* Au1 In3 La3 Pt2 (P-62m, #189): PBEsol+SOC density of states N(E) averaged over approximately EF ± 0.2 eV 0.644 states/eV per atom
* Fe7 Ni1 (I4/mmm, #139): N12 density of states N(E) averaged over approximately EF ± 0.2 eV 1.205 states/eV per atom, spin polarisation in the vicinity of the Fermi level -13.17 %, largest atomic spin magnetic moment 2.430 Bohr magnetons
* Co5 Mn3 Pd2 (P3m1, #156): r2SCAN meta-GGA density of states N(E) averaged over approximately EF ± 0.2 eV 0.756 states/eV per atom, spin polarisation in the vicinity of the Fermi level -63.30 %, largest atomic spin magnetic moment 3.517 Bohr magnetons
* MnCoBi3 (Cmmm), +3.6% shear strain between [001] and [010]: r2SCAN meta-GGA density of states N(E) averaged over approximately EF ± 0.2 eV 0.490 states/eV per atom, spin polarisation in the vicinity of the Fermi level -7.16 %, largest atomic spin magnetic moment 3.978 Bohr magnetons
* N1 Pt1 Ti2 V1 (P4/mmm, #123), -1% isotropic strain within the (110) plane: OFR2 density of states N(E) averaged over approximately EF ± 0.2 eV 0.595 states/eV per atom, strain energy 3.854 meV per atom, average of the two in-plane principal stresses (tension taken as positive) -4.717 GPa
* C2 N2 Nb1 Ti3 (R-3m, #166): optPBE-vdW density of states N(E) averaged over approximately EF ± 0.2 eV 0.391 states/eV per atom
* ordered Al0.25Ga0.75As0.25Sb0.75 (P3m1, #156), -1% isotropic strain within the (0001) plane: r2SCAN meta-GGA density of states N(E) averaged over approximately EF ± 0.2 eV 0.022 states/eV per atom, strain energy 2.477 meV per atom, average of the two in-plane principal stresses (tension taken as positive) -1.399 GPa
* Se2 Sn1 Te2 Zn3 (P4/mmm, #123): AM05 density of states N(E) averaged over approximately EF ± 0.2 eV 0.226 states/eV per atom
* Ca2 Fe2 N3 (C2/m, #12): DFT (PBEsol) density of states N(E) averaged over approximately EF ± 0.2 eV 0.600 states/eV per atom
* tetragonal diplatinum silicide, -2% strain applied along the [110] axis: DFT (PBEsol) density of states N(E) averaged over approximately EF ± 0.2 eV 0.239 states/eV per atom, mean carrier speed at the Fermi energy 11.03 10⁵ m/s, strain energy 7.388 meV per atom, uniaxial stress (tension positive) -7.937 GPa
* Nb6MnIn (Pm-3): DFT (PBEsol) density of states N(E) averaged over approximately EF ± 0.2 eV 0.675 states/eV per atom, modulus of rigidity (Hill average) 78.25 GPa, modulus of elasticity (Hill average) 206.3 GPa, elastic stiffness c11 359.6 GPa, elastic stiffness c12 103.3 GPa, elastic stiffness c44 55.61 GPa
* La1 Pt1 Si1 Sn1 (Cmcm, #63), at the lattice parameters of LaPtGeSi: HSE06 hybrid DFT density of states N(E) averaged over approximately EF ± 0.2 eV 0.270 states/eV per atom
* B11 TiCu, applied [110]–[001] shear of +1.5%: HSE06 hybrid DFT density of states N(E) averaged over approximately EF ± 0.2 eV 0.435 states/eV per atom, mean carrier speed at the Fermi energy 4.719 10⁵ m/s, strain energy 0.937 meV per atom, shear stress τ 1.266 GPa
* Pd3CoPtNi5 (Pm): DFT (PBEsol) density of states N(E) averaged over approximately EF ± 0.2 eV 1.391 states/eV per atom, spin polarisation in the vicinity of the Fermi level -68.61 %, largest atomic spin magnetic moment 1.969 Bohr magnetons
* Ca3Cd2Ge4 (C2/m), on the lattice of Ca3In2Ge4: DFT (PBEsol) density of states N(E) averaged over approximately EF ± 0.2 eV 0.352 states/eV per atom
* Co2 Ga2 Yb1 (I4/mmm, #139), -2% isotropic strain within the (001) plane: MN12-SX density of states N(E) averaged over approximately EF ± 0.2 eV 0.524 states/eV per atom